First-principles data

According to transition-state theory on rev-vdW-DF2//r²SCAN+rVV10 (no better than guessing on published processes), the initial uptake of tricarbonyl(trimethylenemethane)ruthenium after the inhibitor (dimethylamino)trimethylsilane (100 Pa; a layer with a one-molecule gap in each cell wherever it stays, which leaves NiSi(010) with none) on bare NiSi(010), in the setting Pnma, whose b is the shortest axis versus amorphous SiO2 with 4.1 OH per nm² (precursor at 10 Pa) (remark: this method missed its lab check on sticking probabilities; first steps on ideal surfaces, not a film's selectivity; one patch of a glass that a learned potential made; the limits are for a further step that takes 1 s or no time; the reference surface relaxed to a lower form; the slab has a lower form; this approach missed its lab check on selectivity; uptake on NiSi(010) may be too high; uptake on SiO2 is rough) has a lower limit of log10(uptake rate on NiSi(010) / uptake rate on SiO2) at 250 °C of 14.1 and an upper limit of the base-10 logarithm of the uptake rate on NiSi(010) relative to SiO2 at 250 °C of 19.3.